DFT results

Q: What does r2SCAN give for Li2EuGeSe2S2 in C2?
A: The enthalpy of formation is -1.34 eV per atom.

Q: What does HSE06 give for PtN2S2 in C2/m?
A: The computed minimum direct energy gap is 2.79 eV, the computed E<sub>g</sub>^SOC is 2.67 eV and the computed E<sub>g</sub>^dir (with SOC) is 2.76 eV.

Q: What does HSE06 give for NaScIn<sub>2</sub>F<sub>6</sub> (sodium scandium indium fluoride) in R3m, no. 160?
A: The computed E<sub>g</sub> is 4.11 eV.

Task: estimate the r2SCAN result for Pd<sub>7</sub>InP<sub>2</sub> (palladium indium phosphide) in I4/mmm, no. 139.
Answer: L* (CIELAB colour) 81, colour parameter a* 1, CIELAB b* (+ yellow, − blue) 9 and CIE 1976 a,b chroma 9

Q: What does r²SCAN+U give for CaLaCr2O6 in Pmn21?
A: The 2p-projected electron count per O site in the occupied bands is 5.0 and the O 2p-band center vs. VBM (occupied states) is -3.11 eV.

Task: estimate the r²SCAN+rVV10 result for C<sub>20</sub>H<sub>15</sub>NO<sub>3</sub> in P-1, no. 2.
Answer: principal EFG component V<sub>zz</sub> at the N site -7.08 ×10²¹ V/m², EFG asymmetry parameter η at the N site 0.06, N NQCC (absolute value) 3.50 MHz and highest-frequency N NQR line 2.68 MHz

Q: What does r²SCAN+rVV10 shifted to the HSE06 gap give for the Cs-Na-Ag-Bi compound Cs<sub>3</sub>NaAg<sub>2</sub>Bi<sub>2</sub> in Pm, no. 6?
A: The long-wavelength refractive index is 2.89, the electronic dielectric constant is 8.34, the refractive index n (λ = 589 nm) is 4.21, the long-wavelength Δn is 0.442, the double refraction for 589 nm light is 1.526 and the energy at which direct absorption first reaches 1 per micrometre is 1.55 eV.

Q: What does r2SCAN give for the Nb-Ru-In compound Nb<sub>6</sub>RuIn in Pm-3, no. 200?
A: The absorption cross section per unit volume of a small sphere in water from 400 to 700 nm is 11 μm²/μm³ and the absorption cross section per unit volume of a small sphere in water from 700 to 1350 nm is 2.4 μm²/μm³.

Q: What does HSE06 give for KAg<sub>2</sub>YF<sub>6</sub> (potassium silver yttrium fluoride) in R3, no. 146?
A: The computed E<sub>g</sub> is 4.25 eV.

Q: What does r2SCAN give for InCo2Ho in Pmma, orthorhombic?
A: The total magnetic moment without the 4f contribution is 0.00 μB per formula unit.

Q: What does r²SCAN+U give for MgMnV2O6 in C2/c?
A: The mean combined spin moment of each Mn atom and the polarization it induces is 5 Bohr magnetons and the mean combined spin moment of each V atom and the polarization it induces is 1 Bohr magnetons.

Q: What does r²SCAN+rVV10 give for C<sub>14</sub>H<sub>12</sub>B<sub>2</sub>O<sub>4</sub> in P2<sub>1</sub>/c, no. 14?
A: The computed E<sub>g</sub> is 2.63 eV.